Computed values

As2Te3 (space group P21/c)
functional: r²SCAN+rVV10
net magnetic moment μ: 0.00 μB/atom

ordered Hf0.75Ti0.25O2 (space group P1, triclinic)
functional: r²SCANh
net magnetic moment μ: 0.00 μB/atom

AuGdPd2 (space group P4/mmm, tetragonal)
functional: DFT-r2SCAN
net magnetic moment μ: 0.00 μB/atom

S3SiTl2 (space group P-1, triclinic)
functional: r²SCAN+rVV10
net magnetic moment μ: 0.00 μB/atom

HgBr2 (mercury dibromide) (space group C2/m, monoclinic)
functional: r²SCAN+rVV10
net magnetic moment μ: 0.00 μB/atom

Hg3S2 (space group C2/m, monoclinic)
functional: HSE06+D3
net magnetic moment μ: 0.00 μB/atom

CoH6Sc (space group C2/m, monoclinic)
functional: DFT-r2SCAN
net magnetic moment μ: 0.00 μB/atom

BeLu2Se4 (space group Fd-3m, cubic)
functional: r²SCAN+rVV10
net magnetic moment μ: 0.00 μB/atom

Na2SrP4O12 (space group I-4)
functional: DFT-r2SCAN
net magnetic moment μ: 0.00 μB/atom

KNbO6PbTc (space group P4mm, tetragonal)
functional: r²SCAN+rVV10
net magnetic moment μ: 0.00 μB/atom

Rb3S4Ta (space group Pnma, orthorhombic)
functional: r²SCAN+rVV10
net magnetic moment μ: 0.00 μB/atom

CdCl6Cs2Pd (space group Fm-3m, cubic)
functional: r²SCAN+rVV10
net magnetic moment μ: 0.00 μB/atom

Br6SbTl3 (space group P2_1/c, monoclinic)
functional: DFT-PBE
net magnetic moment μ: 0.00 μB/atom

Mn3FeH (space group P4/mmm)
functional: DFT-r2SCAN
net magnetic moment μ: 1.19 μB/atom

cotunnite-type plumbous bromide (space group Pnma, orthorhombic)
functional: HSEsol
net magnetic moment μ: 0.00 μB/atom

O3RbRu (space group R-3, rhombohedral)
functional: DFT-r2SCAN
net magnetic moment μ: 0.60 μB/atom

AsI6Rb2Tl (space group Fm-3m, cubic)
functional: DFT-r2SCAN
net magnetic moment μ: 0.00 μB/atom

La3Mn2As2F7 (space group Imm2)
functional: r²SCAN+U
net magnetic moment μ: 0.00 μB/atom

In2P3RbZn (space group P4_2/mmc, tetragonal)
functional: DFT-r2SCAN
net magnetic moment μ: 0.00 μB/atom

rhombohedral aluminium trifluoride
functional: DFT-PBE
net magnetic moment μ: 0.00 μB/atom

Cu3NbSe4 (space group P-42m)
functional: vdW-DF-cx
net magnetic moment μ: 0.00 μB/atom

ordered Cs0.5Na2.5As (space group P3m1, trigonal)
functional: r²SCAN+rVV10
net magnetic moment μ: 0.00 μB/atom

M-type lutetium orthotantalate (space group C2/c, monoclinic)
functional: DFT-PBEsol
net magnetic moment μ: 0.00 μB/atom

H4LuNaO8Si2 (space group P1, triclinic)
functional: r²SCAN+rVV10
net magnetic moment μ: 0.00 μB/atom

FeLi2O8W2 (space group P-1, triclinic)
functional: r²SCAN+U
net magnetic moment μ: 0.00 μB/atom

InNdSb2 (space group Cmcm, orthorhombic)
functional: r²SCAN+rVV10
remark: 4f moments left out
net magnetic moment μ: 0.00 μB/atom

IrK3O2 (space group P4_2/mnm, tetragonal)
functional: DFT-r2SCAN
net magnetic moment μ: 0.33 μB/atom

Cu2WSe4 (copper tungsten selenide) (space group I-42m, tetragonal)
functional: optB86b-vdW
net magnetic moment μ: 0.00 μB/atom

IPmS (space group Pmmn, orthorhombic)
functional: rev-vdW-DF2
remark: 4f moments left out
net magnetic moment μ: 0.00 μB/atom

B2CeIr3 (space group P6/mmm, hexagonal)
functional: DFT-PBE
net magnetic moment μ: 0.10 μB/atom

Li2CaC3 (space group I4/mmm)
functional: r²SCAN+rVV10
net magnetic moment μ: 0.00 μB/atom

NaHgSb (space group P63/mmc)
functional: HSEsol
net magnetic moment μ: 0.00 μB/atom